First-principles data

Crystal & Case & Theory & r$_{min}$(Ba–S), charge state q = +1 [Å] & Δr(Ba) from the lattice site, q = +1 [Å] & r$_{min}$(Ba–S), charge state q = -1 [Å] & Δr(Ba) from the lattice site, q = -1 [Å] \\
\hline
stibnite (antimony(III) sulfide) & barium atom occupying an antimony lattice site, 4c Wyckoff site, 6 S neighbors, mean distance 2.84 Å & DD-RSH-CAM & 3.03 & 0.77 & 3.06 & 0.59 \\